At the transition-state theory on optB88-vdW//r²SCAN+rVV10 level, tetrakis(dimethylamido)hafnium adsorbed on a full inhibitor layer of butanal (bound by butanal → C4H7O* + ½ H2; 5.9 per nm²) on clean Mo(110) (1.54 nm² supercell) (remark: not checked against measurements; with estimated vibrations) shows a log10 of the rate constant for non-dissociative desorption in s⁻¹ at 150 °C of 11.2 and a log10 of the rate constant for non-dissociative desorption in s⁻¹ at 250 °C of 12.7. At the transition-state theory on r²SCAN+rVV10 level, a full inhibitor layer of benzaldehyde (bound by benzaldehyde → benzaldehyde*) on amorphous HfO2 with 6.7 OH/nm² (A = 1.19 nm², θ = 0.8 molecules nm⁻²) (remark: this method missed its lab check on layers' densities and losses; one more molecule would fit; one patch of a glass that a learned potential made; this layer may not form) shows a log10 of the rate constant for non-dissociative desorption in s⁻¹ at 150 °C of 3.0, a log10 of the rate constant for non-dissociative desorption in s⁻¹ at 250 °C of 5.9, a log10 of the rate constant for non-dissociative desorption in s⁻¹ at 350 °C of 7.8 and a log10 of the rate constant for non-dissociative desorption in s⁻¹ at 450 °C of 9.2. According to transition-state theory on rev-vdW-DF2//r²SCAN+rVV10, Mo(CO)6 adsorbed on a full inhibitor layer of trichloro(propyl)silane (bound by Si(nPr)Cl3 + H* → SiC3H7Cl2* + HCl; 2.6 per nm²), less one molecule per cell, on a-Si3N4 with 4.3 NH2/nm² and 4.3 NH/nm² (1.16 nm² supercell) (remark: not checked against measurements; one patch of a glass that a learned potential made; the slab has a lower form; with estimated vibrations) has a log10 of the rate constant for non-dissociative desorption in s⁻¹ at 150 °C of 12.5. According to transition-state theory on optB88-vdW//r²SCAN+rVV10, H2 adsorbed on methylated amorphous SiO2 (a model of SiOCH), with 2.8 Si-CH3 and 1.4 OH per nm², carrying the product of O-H* + Ru(PhEt)(Et-chd) → O-Ru(PhEt)(Et-chd·H)* (1.45 nm² supercell) (remark: not checked against measurements; one patch of a glass that a learned potential made; the slab may have a lower form) has a log10 of the rate constant for non-dissociative desorption in s⁻¹ at 150 °C of 11.7, a log10 of the rate constant for non-dissociative desorption in s⁻¹ at 250 °C of 11.7, a log10 of the rate constant for non-dissociative desorption in s⁻¹ at 350 °C of 11.7 and a log10 of the rate constant for non-dissociative desorption in s⁻¹ at 450 °C of 11.7.